[DD-RSH-CAM] cubic Sc2O3 (Ia-3), interstitial tantalum atom (Ta(i)): closest tantalum–oxygen distance, charge state -1 = 2.22 Å